First-principles data

| compound | space group | system | functional | remark | result |
|---|---|---|---|---|---|
| gas-phase reaction [Ca(NH2)2]2 → 2 Ca(NH2)2 | - | - | a collision-limit estimate on CCSD(T)//PBE0-D3(BJ) | not checked against measurements | log10 of the upper limit to the high-pressure-limit rate constant (s⁻¹) at 200 °C -15.6; log10 of the upper limit to the high-pressure-limit rate constant (s⁻¹) at 300 °C -9.6; log10 of the upper limit to the high-pressure-limit rate constant (s⁻¹) at 400 °C -5.4 |
| product complex of the gas-phase protolysis Rh(Me-amd)(CO)2 + PH3 → Rh(PH2)(CO)2 + HMe-amd | - | singlet; HMe-amd: N,N'-dimethylacetamidine, Me-amd: N,N'-dimethylacetamidinate | ωB97X-D3(BJ) | - | H–N separation for the bond created by the reaction 1.01 Å; Mayer bond index of the H-N bond that the reaction creates 0.94 |
| α-cristobalite SiO2(101) with 4.9 single silanols per nm² | - | reaction O-GaMe2* + glycol → O-GaMe(OCH2CH2OH)* + CH4 (co-reactant's ligand exchange; following O-H* + GaMe3 → O-GaMe2* + CH4; the grafted Ga is bonded to one O and one OH of the surface), 1.63 nm² cell | RPBE//r²SCAN+rVV10 | r2SCAN+rVV10 missed its lab check on barriers | activation energy Ea measured from the adsorbed state 1.37 eV; saddle-point energy relative to the reactant asymptote 0.78 eV; reverse barrier from the adsorbed products 1.32 eV |
| free-standing (001) slab of tetragonal (P42/nmc) Hf0.5Zr0.5O2 with 8 cation layers | - | 3.6 x 3.6 x 5.2 Å reference cell for hkl, interleaved Hf and Zr planes, top and bottom surfaces each with 2 H2O adsorbed per 26 Å² cell | PBEsol on r²SCAN+rVV10 geometries | not checked against measurements | parent-crystal ΔE vs. bulk monoclinic (P21/c) 106.7 meV per cation |
| H-terminated Si(110) except at the reaction site | - | reaction H2O(g) → OH* + H* (dissociative adsorption) at two top atoms that face each other across a trough (bare Si and bare Si), 1.25 nm² surface cell | r²SCAN+rVV10 | this method missed its lab check on barriers; no saddle was found | Ea from the start of the path 0.00 eV |
| amorphous In-Ga oxide (In:Ga = 1:5) | - | nearest metal to an H on metal at an O vacancy holding one H (charge -1; with two electrons trapped on metals) | r²SCAN ΔSCF | not checked against measurements; a learned potential made the glass; without the cell's charged background, about 0.2 eV higher per unit of positive charge; some sites may ionize in a larger cell; some sites include a lasting rearrangement of the glass; most sites are probably less stable than at charge +1 | mean shift in Ga 2p core-electron binding energy (ΔCEBE) across 22 sites where the atom is gallium, measured from that element's average in the defect-free film -0.23 eV; minimum Ga 2p core-level binding-energy shift over 22 Ga sites (relative to the Ga mean in the defect-free film) -0.98 eV; maximum ΔEB(Ga 2p) over 22 Ga-occupied sites, referenced to the mean for Ga in the defect-free film 0.54 eV; mean Ga 2p binding-energy shift of the 11 sites coordinated by 3 O and 1 H, referenced to the mean for Ga in the defect-free film -0.23 eV; mean Ga 2p binding-energy shift of the 10 sites coordinated by 4 O and 1 H, referenced to the mean for Ga in the defect-free film -0.16 eV |
| isolated Au atom on a single MoTe2 layer | - | - | PBEsol | the same calculation in r2SCAN+rVV10 missed its lab check on barriers | activation energy for adatom hopping along the easiest direction 0.153 eV |
| low-density amorphous InGaZnO4 (5.24 g/cm³) | - | O atom (bonded to 2 In and 2 Zn; 3.36 Å from the defect) at an O vacancy with one H 3.7 Å away (charge -1; as H on metal; the missing O was bonded to 1 In and 2 Zn; the metals nearest to the vacant site are In at 1.7 Å, Zn at 1.8 Å, Zn at 1.9 Å, Zn at 2.5 Å and Zn at 3.2 Å) | r2SCAN | such values missed their lab check; a learned potential made the glass; metals trap two of the electrons, and in HSE06 such forms are almost never as stable as charge +1 | C_Q (e²qQ/h) of ¹⁷O 1.90 MHz; asymmetry parameter of the nuclear quadrupole interaction 0.76 |
| free-standing (010) slab of polar orthorhombic (Pca21) HfO2 with 2 cation layers | - | polar axis along c, 2 O per surface replaced by 2 F each, per 26 Å² cell | LDA on r²SCAN+rVV10 geometries | not checked against measurements; it may have no barrier to the lower form; only metastable | specific surface energy (mean of both faces, relative to the crystal and free HF and H2O at 0 K) -0.93 J/m^2; total energy referenced to the monoclinic (P21/c) bulk crystal and isolated HF and H2O at T = 0 K -711.3 meV per cation |
| ligand redistribution RhCl(CO)2(g) + SiF4(g) → RhF(CO)2(g) + SiClF3(g) | - | - | PBE0-D3(BJ)//ωB97X-D3(BJ) | not checked against measurements | enthalpy change of the reaction at 298 K 117.9 kJ mol⁻¹ |
| SiO2 on a 4H-SiC(1-100) substrate | - | Si dangling bond (backed by three C) (charge 0; spin moment 1 μB; 0.4 Å into the 4H-SiC from the interface; nearest its centre are Si at 0.0 Å, C at 1.9 Å and C at 1.9 Å) in a stack | PBEsol on HSE06 geometries | atoms' shifts narrowly missed their lab check; one small model of the interface | defect-induced Si 2p BE shift without final-state effects (mean of 5 atoms 3.1 Å from the defect center) 0.00 eV; change in initial-state Si 2p binding energy caused by the defect at one atom 3.3 Å from its centre 0.01 eV; change in initial-state O 1s binding energy caused by the defect at one atom 3.4 Å from its centre 0.05 eV; defect-induced C 1s BE shift without final-state effects (mean of 2 atoms 3.5 Å from the defect center) 0.01 eV |
| HCOOH adsorbed on GaN(0001), with OH on three in four of the top Ga atoms and H2O on the rest | - | coverage 0.95 per nm², intact | RPBE-D3//r²SCAN+rVV10 | not checked against measurements; the slab has an unscreened polarization field; the surface is metastable, as it has a lower form | adsorption energy E_ads (negative = exothermic) -0.63 eV |
| reaction Al(EtCp)Cl2* → AlCl2* + (EtCp)* on Al-terminated NiAl(100) | - | - | harmonic transition-state theory on optB88-vdW//rev-vdW-DF2 | the same calculation in rev-vdW-DF2 missed its lab check on barriers | log₁₀(k_−1/s⁻¹), reverse step, per site with θ = 1 for each reacting adsorbate, T = 300 °C 7.8; log10 γ at 300 °C, γ = reaction probability per gas-surface collision 0.0 |
| first-formed intermediate in the aqueous reaction of HF2⁻ with the Sc2O3 model cluster Sc(OH)F(H2O)-OSc(OH)2(H2O) that breaks the scandium–oxygen bond | - | 3 further explicit waters, etchant at 1 mol/L, a path on which the metal first binds the new group; at this point: with the bond whole and a new group other than water on the metal | ωB97M-V/SMD//B3LYP-D4 | - | bond order (Wiberg) of the Sc–O linkage to the departing fragment 0.41 |
| CoAl | Pm-3m | in compression along [111], other stresses relaxed | r2SCAN | past the first instability in r2SCAN | transverse strain perpendicular to the loading direction and to [1-10] at 30% compressive strain 7.2 % |
| amorphous HfO2 on amorphous InGaZn4O7 | - | O atom (bonded to 2 Zn at 1.92 to 1.97 Å and 2 In at 2.13 to 2.35 Å; 5.0 Å from the defect's centre; 2.9 Å into the amorphous InGaZn4O7 from the interface) at an O vacancy (charge 0; 0.6 Å into the amorphous InGaZn4O7 from the interface) in a stack | PBEsol ΔSCF on HSE06 geometries | atoms' shifts narrowly missed their lab check; one small model of the interface | O 1s BE shift vs. the same atom without the defect 0.02 eV; O 1s initial-state shift referenced to the same atom without the defect 0.02 eV; final-state relaxation contribution to the O 1s BE shift vs. the same atom with no defect 0.00 eV |
| HfS2 (P-3m1) with Ta on 11.1% of the Hf sites (1.7×10²¹ cm⁻³) | - | bulk layered crystal, periodic array of neutral dopants, at the undoped r2SCAN+rVV10 lattice, no spin-orbit coupling | LAK on r²SCAN+rVV10 geometries | not checked against measurements; the mass is rough, as the band is strongly mixed | doped-to-undoped band velocity ratio at the Fermi surface, corrected for supercell band folding 0.99 |
| a Si vacancy with added H near the interface of Si4O5N2 on Si(001) | - | 3.4 Å into the Si from interface 1 | HSE06 | one site in one model; a nearby site is lower; a lower state of another sort isn't counted; not checked against measurements | binding energy referenced to interstitial hydrogen 5.5 Å inside the silicon (positive when bound, Fermi level at the silicon valence band edge) 1.74 eV; binding energy relative to interstitial H at a depth of 5.5 Å in the Si (positive if bound) with the Fermi level at the Si conduction band minimum 2.26 eV |
| cubic CdTe | - | B(i) center, lowest-energy state along the hop path | DD-r²SCAN | not checked against measurements | Ω_rel for q = +3 with EF at the valence-band maximum 62.2 Å3; relaxation volume (charge state +3, electron reservoir at the CBM) 102.4 Å3 |
| unmodified silver (111) | - | ordered monolayer of the sulfonic acid C8H18O3S (R-SO3H → RSO3* + ½ H2, R = octyl) | rev-vdW-DF2 | this kind of calculation missed its lab check | energetically most favorable coverage on a per-molecule basis (out of 3.47, 3.97 and 4.63) 4.63 molecules/nm² |
| cubic Y2O3 | Ia-3 | F(O)–Zr(Y) pair, charge-state-specific ground-state geometry | HSE06 | the supercell may bias an open shell's anisotropy; not checked against measurements | CTL (0/-1) referenced to the valence band edge, cell volume changed hydrostatically by -1.5% 5.331 eV; CTL (0/-1) referenced to the valence band edge, cell volume changed hydrostatically by +1.5% 5.249 eV; thermodynamic transition level 0/-1 above the valence band edge for -2% biaxial strain on (001), in the most stable defect orientation 5.329 eV; thermodynamic transition level 0/-1 above the valence band edge for +2% biaxial strain on (001), in the most stable defect orientation 5.192 eV; (0/-1) charge transition level above the VBM at -1% strain under uniaxial stress along [110], most favorable defect orientation 5.303 eV; (0/-1) charge transition level above the VBM at +1% strain under uniaxial stress along [110], most favorable defect orientation 5.267 eV |
| the reaction (Cp)* → cyclo[CCHCHCHCH]* + H* on Ni-terminated δ-Ni2Si(100) (axes b < a < c) precovered with 15.3 Si per nm² | - | 1.05 nm² cell | rev-vdW-DF2 | not checked against measurements; the surface itself rearranges | reaction energy relative to isolated adsorbed species, without coadsorbate interactions 0.03 eV |
| ZrC | Fm-3m | vacancy-mediated migration of scandium, Zr-site substitutional–vacancy pair, vacancy also on the Zr site | PBEsol on r²SCAN geometries | not checked against measurements | solute–vacancy binding enthalpy at 0 K (positive when the pair is bound) 1.33 eV |
| Si–O bond scission in SiF3-OSi(OH)3, a molecular model of SiO2, via acidic hydrolysis with H3O⁺ in water | - | plus 6 explicit H2O, etchant conc. 1 M, proceeding associatively | LC-ωPBE-D3(BJ)/SMD//B3LYP-D4 | this method missed its lab check; probably too high, as the hydronium must stay beside the bond | Gibbs free energy of association of the separated reactants into the reactant complex at 25 °C 24.9 kJ mol⁻¹; relative free energy ΔG of the adduct IM1 at 25 °C (separated reactants taken as zero) 17.7 kJ mol⁻¹; relative Gibbs energy of TS2 (hydrogen transfer, 25 °C, separated reactants as zero) 43.9 kJ mol⁻¹; ΔG of the second intermediate vs. separated reactants (adduct, 25 °C) 40.4 kJ mol⁻¹; Gibbs free energy of TS3 (Si-O bond cleavage) relative to the separated reactants at 25 °C 46.6 kJ mol⁻¹; free energy of the product complex with respect to the isolated reactants at 25 °C 35.2 kJ mol⁻¹ |